GGA-PBEsol run on LaPt2Zn4 (P4_2/mnm) finished: DOS near E_F (about ±0.4 eV) = 0.389 states/eV per atom